DFT results

* monoclinic TiSSe (P21/m, No. 11): r²SCAN DOS within ~0.2 eV of E_F 0.179 states/eV per atom
* pyrite-type PtP2 (Pa-3): GGA-PBEsol directionally averaged hole effective mass (harmonic mean) 0.222 m_0, isotropic shear modulus μ (Hill approximation) 125.2 GPa, E_VRH 310.0 GPa, C11 430.9 GPa, C12 79.83 GPa
* tetragonal MoGeSi (I4mm, No. 107): GGA-PBE average volume per atom 14.6 Å³/atom
* SrSc2HfO6 (R32): GGA-PBE calculated direct band gap 2.860 eV
* orthorhombic SrGa2In2 (Imm2, No. 44), (010) biaxial strain, ε = -2.4%: GGA-PBE calculated band-gap energy 0.00 eV
* NiI2, 2D sheet: revPBE valence band maximum below the vacuum level 5.23 eV
* tetragonal ordered Zr0.75Ti0.25O2 (I-42m, No. 121), (110) biaxial strain, ε = +1%: GGA-PBEsol (remark: doubtful) electron band mass 2.83 m_0
* rhombohedral VCo2AlO6 (R3, No. 146): GGA-PBE (remark: doubtful) ΔE_f -1.82 eV/atom